DFT results

| compound | space group | system | method | remark | result |
|---|---|---|---|---|---|
| the reactant complex of the gas-phase addition WOCl4 + NH3 → W(NH2)(OH)Cl4 | - | singlet | ωB97M-V//ωB97X-D3(BJ) | not checked against measurements | H(298 K) − ΣH(free reactants, 298 K) -69.7 kJ mol⁻¹ |
| gas-phase dissociative ionization e⁻ + ZnMe(CF3) → ZnMe + CF3⁺ + 2 e⁻ | - | - | ωB97M-V//ωB97X-D3(BJ) | not checked against measurements | thermochemical threshold at 0 K 12.20 eV |
| interstitial H in amorphous InGaZnO4 of low density (4.75 g/cm³) | - | 168-atom sample no. 1 | HISS | a learned potential made the glass; the activation energy is too high, to judge by measurements | migration energy for long-range transport measured from the global-minimum site, charge state +1 1.28 eV |
| amorphous HfO2 with 6.7 OH per nm² | - | reaction O-[C3H9Si]* + HfCpCl3 → O-Hf(C5H5)Cl2* + [C3H9Si]Cl (HfCpCl3 = trichloro(cyclopentadienyl)hafnium) at a full inhibitor layer of (dimethylamino)trimethylsilane (bound by SiMe3(NMe2) + H* → SiC3H9* + C2H7N; 2.5 per nm²), 1.19 nm² cell | optB88-vdW//r2SCAN+rVV10 | not checked against measurements; one patch of a glass that a learned potential made | overall energy change of reaction from isolated reactants to isolated products 0.31 eV |
| a shorted capacitor of tetragonal (P4mm) BaTiO3 (001) between Ag(001) electrodes | - | 16 cation planes thick, ending in TiO2 below and BaO above, fcc Ag strained to fit the film, abrupt single-domain model, polarized toward the top interface, reached by spontaneous reversal from the opposite polarity | HSE06 band edges on the r2SCAN+rVV10 line-up | this method missed its lab check; carriers spilled into the film in r2SCAN+rVV10, so barriers and fields reflect a pinned band edge, not the interface | n-type Schottky barrier with polarisation pointing away from the interface 0.29 eV; conduction-band offset from the electrode Fermi level (P toward the interface) 0.31 eV; E$_{F}$ − E$_{V}$ at the interface that the polarisation points away from 3.04 eV; φ$_{Bp}$ at the interface where P points from the film into the electrode 3.02 eV |
| Ta substituting for Ru at the Σ3 (112)[1-10] symmetric tilt grain boundary in CsCl-type RuAl | - | 1.15 solute atoms per nm² | DFT (r2SCAN) | - | shortest Ta–Ru interatomic distance 2.47 angstrom; shortest Ta–Al interatomic distance 2.68 angstrom; tantalum solute charge by Bader partitioning 0.88 e; GB expansion along the plane normal, referenced to the clean GB 0.03 angstrom |
| atomic F adsorbed on α-quartz SiO2(0001) with 9.7 F per nm² | - | coverage of 0.70 nm⁻² | HSE06-D3//r2SCAN+rVV10 | not checked against measurements; a bond of the surface opens | energy of adsorption, negative when adsorption is favorable -0.68 eV; ΔE$_{ads}$ relative to ½ F$_{2}$(g) 0.09 eV |
| amorphous Si$_{3}$N$_{4}$, surface groups: 4.3 NH$_{2}$/nm² + 4.3 NH/nm² | - | reaction N-H* + HfCl4 → N-HfCl3* + HCl at a full inhibitor layer of benzotriazole (bound by benzotriazole + NH2* → C6H4N3* + NH3; 3.4 per nm²), lateral cell area: 1.16 nm² | optB88-vdW//r2SCAN+rVV10 | not checked against measurements; its edge-sharing tetrahedra may be unusually reactive; one patch of a glass that a learned potential made; the slab has a lower form | overall energy change of reaction from isolated reactants to isolated products 0.41 eV |
| bare (0001) face of ruthenium | - | reaction MoCl5 → MoCl4* + Cl* at a full inhibitor layer of trimethoxy(propyl)silane (bound by Si(nPr)(OMe)3 → SiC6H15O3* + ½ H2; 1.9 per nm²), less one molecule per cell,, lateral cell area: 1.57 nm² | optB88-vdW//r2SCAN+rVV10 | not checked against measurements; other bonds change too | final-state energy with products adsorbed, relative to reactants at infinite separation -5.89 eV |
| 180° DW on (31-40) in wurtzite-type CuBr | - | IDB* with kinks 3.5 u.c. apart, migration step = shift of the existing kinks | LDA on r2SCAN+rVV10 geometries | not checked against measurements; the cell's two walls may interact | wall energy 8.7 mJ/m²; domain-wall migration barrier per unit area 39.6 mJ/m² |
| 4H-carborundum | - | Hg substituting for Si, at the h site of Si, total magnetic moment 1 μ_B for q = -1 and 0 μ_B for q = -2 | hybrid DFT (HSE06) | such energies were too low in their lab check | vertical PL energy, conduction band electron captured by the defect at q = -1 1.29 eV; vertical photoionization energy for electron emission from charge state -2 1.87 eV; vertical PL energy, valence band hole captured by the defect at q = -2 1.27 eV; optical ionization energy (vertical) for hole detrapping from charge -1 1.85 eV |
| SrSnO$_{3}$ perovskite | - | epitaxial (001) film, -3% in-plane biaxial strain, I4/mcm symmetry | r2SCAN+rVV10 | not checked against measurements | effective coordination number (ECN) of tin 5.9; maximum displacement of tin atoms from their ideal sites 0.00 angstrom; maximum displacement of oxygen atoms from their ideal sites 0.47 angstrom |
| an isolated pair of neutral Rb and Rh atoms | - | lowest electronic state found, head-on collision, by centre-of-mass energy | scalar-relativistic LDA | not checked against measurements | minimum internuclear distance at a collision energy of 1 eV 1.776 angstrom; minimum internuclear distance at a collision energy of 3 eV 1.702 angstrom; minimum internuclear distance at a collision energy of 10 eV 1.558 angstrom; minimum internuclear distance at a collision energy of 30 eV 1.367 angstrom; minimum internuclear distance at a collision energy of 100 eV 1.124 angstrom; minimum internuclear distance at a collision energy of 300 eV 0.901 angstrom |
| t-ZrO$_{2}$ (P42/nmc) | - | epitaxial constraint: polar phase (001), biaxial strain -3%, orientation chosen by lowest energy for this phase | DFT (LDA) | the same calculation in r2SCAN+rVV10 missed its lab check | energy relative to the polar o-phase (Pca2_1) film -30.6 meV per formula unit |
| a-InGaZnO (In:Ga:Zn = 5:1:6) | - | O atom (bonded to 2 In and 1 Ga; 3.07 Å from the defect) at an O vacancy holding one H (charge -1; as H on metal; the missing O was bonded to 4 In; nearest metals In at 1.7 Å, In at 2.2 Å, In at 2.3 Å, In at 2.6 Å and In at 3.7 Å) | DFT (r2SCAN) | not checked against measurements; a learned potential made the glass; it may ionize in a larger cell; metals trap two of the electrons, and in HSE06 such forms are almost never as stable as charge +1; without the cell's charged background, about 0.2 eV higher per unit of positive charge; with the core hole its sign may differ | initial-state contribution to the O 1s binding energy shift from the average over O atoms in the defect-free film 0.15 eV; ΔE$_{B}$(O 1s, initial state) with respect to the same site in the defect-free cell -0.05 eV |
| O interstitial in amorphous In-Ga-Zn-O (In:Ga:Zn = 4:1:1) | - | peroxide dumbbell when relaxed at charge 0, O–In bonds of 2.10/2.37 Å at one end and 2.23/2.28 Å at the other, ε$_{F}$ at CBM, vs. ½O$_{2}$ | DFT (r2SCAN) | a learned potential made the glass; not checked against measurements, and a related check on crystals missed; one site in one model | defect formation energy, q = 0 0.45 eV; defect formation energy, q = -2 -1.22 eV |
| bare (111) face of copper | - | reaction Si(nPr)(OMe)3 → C6H15O3Si* + H* (by C-H scission; Si(nPr)(OMe)3 = trimethoxy(propyl)silane), at a gas pressure of 10 Pa, in a 1.48 nm² simulation cell | transition-state theory on optB88-vdW//r2SCAN+rVV10 | r2SCAN+rVV10 missed its lab check on sticking probabilities; with estimated vibrations | k$_{B}$ T² d ln k/dT for the reaction from the adsorbed state at 250 °C 1.41 eV; log10 of the forward rate constant from the adsorbed state (s⁻¹) at 250 °C -1.4; log10 of the reverse rate constant in s⁻¹ at 250 °C 6.9; log10 of the reactive uptake coefficient at 250 °C -10.3 |
| Sr + Cs system (two neutral atoms in free space) | - | ΔE = E$_{pair}$ − ΣE_atom, lowest electronic state identified | scalar-relativistic MP2 | not checked against measurements | interaction energy at a separation of 1.6 Å 38.74 eV; interaction energy at a separation of 1.8 Å 21.35 eV; interaction energy at a separation of 2 Å 12.37 eV; interaction energy at a separation of 2.2 Å 7.316 eV; interaction energy at a separation of 2.4 Å 4.644 eV; interaction energy at a separation of 2.6 Å 3.208 eV |
| As + Hf system (two neutral atoms in free space) | - | lowest electronic state obtained, classical binary collision, repulsive part of the potential only, energy in the centre-of-mass frame | scalar-relativistic CCSD(T) | not checked against measurements; less sure, as one determinant describes the pair poorly | momentum transfer cross-section σ$_{mt}$ at a collision energy of 100 eV 4.67 Å²; momentum transfer cross-section σ$_{mt}$ at a collision energy of 300 eV 2.97 Å²; momentum transfer cross-section σ$_{mt}$ at a collision energy of 1000 eV 1.68 Å² |
| gaseous MoF5(NH2) | - | name: amidopentafluoromolybdenum | ωB97M-V//ωB97X-D3(BJ) | - | cation relaxation energy (E$_{relaxed}$ − E$_{neutral}$ geometry) -1.32 eV; negative-ion energy change on relaxing from the neutral's geometry -0.73 eV |
| TiAl | P4/mmm | free-standing 1.02 nm thick (001) film, indices of the four-atom cell, 5 atomic layers, both faces Al-terminated, 300 K, current along [100] | RPBE on rescaled r2SCAN geometries | not checked against measurements | width-normalized ballistic conductance 8.85 G₀/nm; specific ballistic conductance G$_{b}$/A 0.667 ×10¹⁵ S/m²; bulk-normalized ballistic conductance per area 0.786; conductivity relative to bulk at the same constant relaxation time 0.659 |
| substitutional hydrogen on an oxygen site, H_O, in amorphous indium tin zinc oxide (In:Sn:Zn = 3:1:2) | - | net charge +1, H bridging three Zn atoms at 1.79, 1.79 and 1.88 Å, minimum H–O separation 2.84 Å | DFT (r2SCAN) | a learned potential made the glass; this method's wavenumbers just missed their lab check | maximum harmonic vibrational wavenumber of H 1285 1/cm; Q$_{B}$(H) -0.48 e |
| polar Pca2₁ phase of Hf$_{0.5}$Zr$_{0.5}$O$_{2}$ with 6.25 cat.% Pb and compensating vacancies on 3.12% of O sites | - | fully relaxed at zero stress, one Hf$_{15}$Zr$_{15}$Pb$_{2}$O$_{62}$ special quasirandom structure, uniform switching path that exchanges the polar and spacer layers | DFT-PBEsol | not checked against measurements | polarization reversal barrier 65.7 meV per formula unit; ΔE(reversed − initial), same dopant site occupancy 54.2 meV per formula unit; P$_{s}$ along c (ΔP/2) 44.9 μC cm⁻² |
| bare Mo(110) | - | intact adsorbed Si2Cl6, coverage 0.89 per nm² | r2SCAN on r2SCAN+rVV10 geometries | at best metastable, as a reacted form is lower | work function with the adsorbate present 3.73 eV |
| TiCl$_{4}$/diamond(100)-2×1 (bare, symmetric dimers) | - | 0.99 intact molecules per nm² | r2SCAN+rVV10 | this method missed its lab check; partly dissociated, with a bond stretched by over 18% | energy of adsorption, negative when adsorption is favorable -1.81 eV |
| B-doped 3C-SiC (F-43m) with 6.25% of the Si sites substituted (3.0×10²¹ cm⁻³) | - | periodically repeated neutral dopants, lattice constants fixed at the undoped r2SCAN values, no SOC | HSE06 on r2SCAN geometries | not checked against measurements | p/N$_{A}$ 1; calculated band gap E$_{g}$ of the undoped host 2.223 eV |
| fluorinated w-ZnO(10-10) (11.9 F/nm²) | - | ligand transfer F* + TiCl4 → Cl* + TiFCl3, which hands Cl to a top Zn atom (originally bonded to 4 F and 1 O), lateral cell area of 1.34 nm² | ωB97M-V//r2SCAN+rVV10 | r2SCAN+rVV10 missed its lab check on barriers; a higher saddle may lie on the way; a ligand has nearly transferred in the adsorbed state; a lower path may exist; the barrier may be largely the molecule's release from another site; the saddle covers only part of the step; the surface is metastable, as it has a lower form | reaction barrier with respect to the adsorbed reactant 0.90 eV |
| orthorhombic Pca21 HfO$_{2}$ in which Ce occupies 12.5% of the cation sites as a cluster of neighbouring dopants | - | Hf$_{28}$Ce$_{4}$O$_{64}$ cell at zero stress, coherent polarization reversal in which polar layers become spacers and vice versa | DFT-PBEsol | the same calculation in r2SCAN+rVV10 missed its lab check; another path to the same state is lower; real films switch at far lower fields | intrinsic coercive field from the maximum slope of the switching path, forward 13.7 MV/cm; ideal coercive field from the steepest point of the switching energy profile, backward 12.7 MV/cm |
| a-InGaZnO (In:Ga:Zn = 1:2:1) | - | O atom (bonded to 2 In and 1 Ga; 2.85 Å from the defect) at an O vacancy holding one H (charge -1; as H on metal; the missing O was bonded to 3 In and 1 Ga; nearest metals Ga at 2.3 Å, In at 2.3 Å, In at 2.4 Å, In at 2.5 Å and Zn at 3.1 Å) | HSE06 on r2SCAN geometries | such values missed their lab check; a learned potential made the glass; it may ionize in a larger cell; metals trap two of the electrons, and in HSE06 such forms are almost never as stable as charge +1; includes a lasting rearrangement of the glass | ¹⁷O quadrupole coupling C_Q (eQV_zz/h) -5.13 MHz |
| Mo(NH)(OH)* dissociation to Mo(OH)* + NH* on β-Mo$_{2}$N(001) (Mo/N termination) | - | - | r2SCAN+rVV10//rev-vdW-DF2 | this method puts whole depositions too far uphill | reaction energy with each species adsorbed separately 0.89 eV |
| H_i near the a-HfO$_{2}$/a-In$_{3}$GaZn$_{2}$O$_{8}$ interface | - | 0.1 Å into the amorphous HfO$_{2}$ from interface 2, bonded to 1 O in charge +1 and to 1 Hf + 1 In in charge -1, E$_{F}$ at the VBM of amorphous In$_{3}$GaZn$_{2}$O$_{8}$, vs. H$_{2}$ molecules | hybrid DFT (HSE06) | one site in one model; not checked against measurements | formation energy (q = +1) -2.81 eV; formation energy (q = 0) 2.57 eV |
| one Fe atom on free-standing monolayer 1T-HfS2 with one S vacancy in the upper face | - | where it lands from above | r2SCAN+rVV10 | this method missed its lab check | height relative to the layer mid-plane (negative below) 1.84 angstrom |